At the r²SCAN level, RbKMg2H6 (P4/mmm, No. 123) shows a density-of-states mass of conduction electrons of 0.37 m_0, an effective conduction band density of states (300 K) of 5.6e+18 per cm³, an energy separation between the two lowest conduction bands of 1.30 eV, a hole effective mass of 0.75 m_0, an effective hole mass for density of states calculations of 1.7 m_0 and a NV (300 K) of 5.7e+19 per cm³.

At the r2SCAN+U shifted to the HSE06 gap level, Ca2CoVO6 (P21/m, No. 11) shows a refractive index at 589 nm for light polarized at 21° to a of 2.69, a principal refractive index at 589 nm (axis inclined 21° to c) of 2.72 and a refractive index at 589 nm for light polarized along b of 2.91.

At the r²SCAN level, Cr3PdP4 (Pm) shows a cell volume per atom of 14.0 A^3/atom.

According to r²SCAN, Na6InF12 (R-3) has a volume magnetization μ0M of 0.13 T.